[r2SCAN+SOC] Nb2CuSi2 (space group Immm), (010) surface, 12.9 Å film (remark: doubtful: it includes the strain energy of another functional's geometry): surface energy = 2.24 J/m²